First-principles data

crystal; case; functional; remark; ligand-uptake reaction energy [eV]
fluorinated α-Al2O3(0001) with 10.2×10¹⁴ F/cm²; reaction Al(NMe2)2* + F* + HNMe2(g) → Al(NMe2)3* + HF(g) at a top Al atom (originally bonded to 3 F and 3 O), surface: rebuilt, cell area: 1.37 nm²; r2SCAN+rVV10; "not checked against measurements; a state may be metastable; the starting site has a lower form; the surface has many rebuilt forms, and lower ones may exist"; 1.38
ZnF2 (110) surface; reaction Zn(NMe2)* + F* + Ga(NMe2)3(g) → Zn(NMe2)2* + GaF(NMe2)2(g) at a top Zn atom (originally bonded to 5 F), in-plane supercell area: 1.65 nm2; r2SCAN+rVV10; "not checked against measurements; a state may be metastable"; 0.29
chlorinated monoclinic HfO2(-111), with 9.2 Cl per nm²; reaction Hf(CH3)3* + Cl* + CH4(g) → Hf(CH3)4* + HCl(g) at a top Hf atom (originally bonded to 4 O and 3 Cl), 1.31 nm² cell; rev-vdW-DF2//r2SCAN+rVV10; "not checked against measurements; includes the strain of a crowded layer; may include a rearrangement of the surface"; 2.42
α-AlF3(01-12) with one added AlF3 unit; reaction AlBr* + F* + HBr(g) → AlBr2* + HF(g) at the added Al atom (originally bonded to 5 F), 1.92 nm² cell; RPBE//r2SCAN+rVV10; "not checked against measurements; a state may be metastable"; 0.57
LaF3 (0001) surface; reaction La* + F* + Hacnac(g) → La(acnac)* + HF(g) (acnac = 4-iminopent-2-en-2-olate) at a top La atom (originally bonded to 9 F), in-plane supercell area: 1.33 nm2; r2SCAN+rVV10; not checked against measurements; 0.24
β-ZrF4 (100) facet; reaction Zr(CF3COO)3* + F* + CF3COOH(g) → Zr(CF3COO)4* + HF(g) at a top Zr atom (originally bonded to 6 F), in-plane supercell area: 1.54 nm2; r2SCAN+rVV10; "not checked against measurements; a state may be metastable"; 0.38
non-crystalline AlOF; reaction Al* + F* + SiCl4(g) → AlCl* + SiFCl3(g) at a top Al atom (originally bonded to 4 F and 2 O), surface: rebuilt, cell area: 1.39 nm²; r2SCAN+rVV10; "not checked against measurements; one site of one small amorphous model"; -0.31
clean m-ZrO2(-111); reaction Zr(acac)* + Hacac(g) → Zr(acac)2* + H* (on O) at a top Zr atom (originally bonded to 6 O), in-plane supercell area: 1.33 nm2; ωB97M-V//r2SCAN+rVV10; "not checked against measurements; a state may be metastable; crowded by its periodic images"; -2.33
F-covered amorphous SiO2 (4.1 F atoms/nm²); reaction Si* + F* + HCOOH(g) → Si(HCOO)* + HF(g) at a top Si atom (originally bonded to 3 O and 1 F), in-plane supercell area: 1.45 nm2; ωB97M-V//r2SCAN+rVV10; "not checked against measurements; a state may be metastable; one patch of a glass that a learned potential made"; 0.50
bare (10-10) face of hexagonal wurtzite ZnO; reaction ZnCl2* + en(g) → ZnCl2(en)* (en = ethylenediamine) at a top Zn atom (originally bonded to 3 O), in-plane supercell area: 1.34 nm2; RPBE//r2SCAN+rVV10; "not checked against measurements; a state may be metastable"; -1.22
HfF4(100) with one added HfF4 unit; reaction HfCl* + F* + SiCl4(g) → HfCl2* + SiFCl3(g) at the added Hf atom (originally bonded to 6 F), 1.52 nm² cell; HSE06-D3(BJ)//r2SCAN+rVV10; not checked against measurements; -0.14
HfF4(100) with one added HfF4 unit; reaction Hf* + F* + HCl(g) → HfCl* + HF(g) at the added Hf atom (originally bonded to 6 F), 1.52 nm² cell; ωB97M-V//r2SCAN+rVV10; not checked against measurements; 0.24